[scalar-relativistic MP2] isolated neutral Nb–Rh atom pair, lowest electronic state found, unrestricted calculation (remark: unlike r2SCAN's): 2M_S at R = 0.45 Å = 2, 2M_S at R = 0.5 Å = 2, 2M_S at R = 0.7 Å = 4
[scalar-relativistic r²SCAN] an isolated pair of neutral Mg and Pt atoms, lowest electronic state found, spin-unrestricted (remark: spin-contaminated, so the true ground state's may differ): 2M_S at R = 1.2 Å = 0.00, 2M_S at R = 1.3 Å = 0.00, 2M_S at R = 1.4 Å = 0.00, 2M_S at R = 2.2 Å = 0.00
[scalar-relativistic ωB97M-V] isolated neutral Rb–Ru atom pair, lowest electronic state found, unrestricted calculation (remark: unlike r2SCAN's): 2M_S at R = 0.35 Å = 3, 2M_S at R = 2.2 Å = 1
[scalar-relativistic Hartree-Fock] isolated neutral Mg–Ru atom pair, lowest electronic state found, unrestricted calculation (remark: unlike r2SCAN's): 2M_S at R = 0.35 Å = 2, 2M_S at R = 0.4 Å = 2, 2M_S at R = 1.3 Å = 2, 2M_S at R = 1.8 Å = 4, 2M_S at R = 2 Å = 4, 2M_S at R = 2.2 Å = 4
[scalar-relativistic MP2] isolated neutral Cr–Pb atom pair, lowest electronic state found, unrestricted calculation (remark: unlike r2SCAN's): 2M_S at R = 1.2 Å = 0.00, 2M_S at R = 1.3 Å = 0.00, 2M_S at R = 1.4 Å = 0.00, 2M_S at R = 2.2 Å = 8, 2M_S at R = 2.4 Å = 8
[scalar-relativistic Hartree-Fock] isolated neutral Ti–Ru atom pair, lowest electronic state found, unrestricted calculation (remark: unlike r2SCAN's): 2M_S at R = 0.45 Å = 2, 2M_S at R = 0.5 Å = 2
[scalar-relativistic r²SCAN] an isolated pair of neutral Ar and Zn atoms, lowest electronic state found, spin-unrestricted: 2M_S at R = 0.2 Å = 2, 2M_S at R = 0.25 Å = 0.00, 2M_S at R = 0.3 Å = 0.00, 2M_S at R = 0.35 Å = 0.00, 2M_S at R = 0.4 Å = 2, 2M_S at R = 0.45 Å = 2
[scalar-relativistic MP2] isolated neutral Li–Cu atom pair, lowest electronic state found, unrestricted calculation (remark: unlike r2SCAN's): 2M_S at R = 0.25 Å = 0.00, 2M_S at R = 0.3 Å = 0.00, 2M_S at R = 0.35 Å = 0.00, 2M_S at R = 0.4 Å = 0.00, 2M_S at R = 0.45 Å = 0.00, 2M_S at R = 0.5 Å = 0.00
[scalar-relativistic Hartree-Fock] isolated neutral S–Hg atom pair, lowest electronic state found, unrestricted calculation (remark: unlike r2SCAN's): 2M_S at R = 0.5 Å = 2, 2M_S at R = 0.6 Å = 2, 2M_S at R = 0.7 Å = 2, 2M_S at R = 2 Å = 2, 2M_S at R = 2.2 Å = 2
[scalar-relativistic ωB97M-V] isolated neutral Zr–I atom pair, lowest electronic state found, unrestricted calculation (remark: unlike r2SCAN's): 2M_S at R = 1.6 Å = 1, 2M_S at R = 2.4 Å = 1
[scalar-relativistic ωB97M-V] an isolated pair of neutral Ne and Ca atoms, lowest electronic state found, spin-unrestricted (remark: unlike r2SCAN's): 2M_S at R = 0.8 Å = 0.00
[scalar-relativistic r²SCAN] isolated neutral Ar–Te atom pair, lowest electronic state found, unrestricted calculation: 2M_S at R = 2 Å = 0.00, 2M_S at R = 2.2 Å = 0.00, 2M_S at R = 2.4 Å = 0.00, 2M_S at R = 2.6 Å = 2, 2M_S at R = 2.8 Å = 2, 2M_S at R = 3 Å = 2
[scalar-relativistic r²SCAN] an isolated pair of neutral Pt atoms, lowest electronic state found, spin-unrestricted: 2M_S at R = 1.2 Å = 2, 2M_S at R = 1.3 Å = 2, 2M_S at R = 1.4 Å = 2, 2M_S at R = 1.5 Å = 2, 2M_S at R = 1.6 Å = 2, 2M_S at R = 1.8 Å = 2
[scalar-relativistic CCSD(T)] isolated neutral Cs–Hg atom pair, lowest electronic state found, unrestricted calculation (remark: unlike r2SCAN's): 2M_S at R = 0.7 Å = 1
[scalar-relativistic LDA] isolated neutral H–Ru atom pair, lowest electronic state found, unrestricted calculation (remark: unlike r2SCAN's): 2M_S at R = 0.05 Å = 1, 2M_S at R = 0.07 Å = 1, 2M_S at R = 0.1 Å = 1, 2M_S at R = 0.125 Å = 1, 2M_S at R = 0.15 Å = 1, 2M_S at R = 0.2 Å = 1
[scalar-relativistic r²SCAN] isolated neutral Na–Ba atom pair, lowest electronic state found, unrestricted calculation: 2M_S at R = 3.5 Å = 1
[scalar-relativistic r²SCAN] isolated neutral He–Xe atom pair, lowest electronic state found, unrestricted calculation: 2M_S at R = 1.3 Å = 0.00, 2M_S at R = 1.4 Å = 0.00, 2M_S at R = 1.5 Å = 0.00, 2M_S at R = 1.6 Å = 0.00, 2M_S at R = 1.8 Å = 0.00, 2M_S at R = 2 Å = 0.00
[scalar-relativistic MP2] isolated neutral Li–Ru atom pair, lowest electronic state found, unrestricted calculation (remark: unlike r2SCAN's): 2M_S at R = 1.4 Å = 3
[scalar-relativistic LDA] isolated neutral Sn–Ta atom pair, lowest electronic state found, unrestricted calculation (remark: unlike r2SCAN's): 2M_S at R = 1.6 Å = 1, 2M_S at R = 2.4 Å = 1
[scalar-relativistic Hartree-Fock] isolated neutral Al–Cd atom pair, lowest electronic state found, unrestricted calculation (remark: unlike r2SCAN's): 2M_S at R = 1.6 Å = 3, 2M_S at R = 1.8 Å = 3
[scalar-relativistic LDA] an isolated pair of neutral He and Pt atoms, lowest electronic state found, spin-unrestricted (remark: unlike r2SCAN's): 2M_S at R = 1.8 Å = 0.00
[scalar-relativistic PBE0] isolated neutral S–W atom pair, lowest electronic state found, unrestricted calculation (remark: unlike r2SCAN's): 2M_S at R = 1.3 Å = 2, 2M_S at R = 1.4 Å = 2, 2M_S at R = 1.5 Å = 2, 2M_S at R = 1.6 Å = 2, 2M_S at R = 1.8 Å = 2, 2M_S at R = 2 Å = 2
[scalar-relativistic MP2] isolated neutral Li–Sr atom pair, lowest electronic state found, unrestricted calculation (remark: unlike r2SCAN's): 2M_S at R = 0.8 Å = 1, 2M_S at R = 0.9 Å = 1, 2M_S at R = 1 Å = 1, 2M_S at R = 1.1 Å = 1, 2M_S at R = 1.2 Å = 1
[scalar-relativistic r²SCAN] isolated neutral Zn–Xe atom pair, lowest electronic state found, unrestricted calculation: 2M_S at R = 1.4 Å = 0.00, 2M_S at R = 1.5 Å = 0.00, 2M_S at R = 1.6 Å = 0.00, 2M_S at R = 1.8 Å = 0.00, 2M_S at R = 2 Å = 0.00, 2M_S at R = 2.2 Å = 0.00